Simulation summary

Within HSE06, a Si vacancy near the interface of SiO2 on 4H-SiC(11-20) (3.8 Å into the 4H-SiC from interface 2, at a site bonded to 4 C) (remark: one site in one model; this method missed its lab check) is found to have an isotropic C-13 hyperfine parameter of the atom with the largest spin population, charge -3 of 134.8 MHz.